DFT results

| formula | symmetry | method | formation energy from the elements [eV per atom] |
|---|---|---|---|
| V3Mn6AlGa2 | Immm | SevenNet-0 (machine-learned potential) | -0.27 |